Computed values

compound; space group; method; largest local magnetic moment (spin contribution) [μB]
LiFeHf2O6; R3, no. 146; TPSSh; 4.138